chalcopyrite ZnSnAs₂ (space group I-42d), Sc_Zn defect, 1 in 8 / r²SCAN / energy of substitution -0.4 eV